Calculated properties

We ran r2SCAN+rVV10 on a Li-for-Sb substitution (Li$_{\mathrm{Sb}}$) in rhombohedral antimony tritelluride and found that its Bader charge of the Li atom (defect charge -2) is 0.89 e.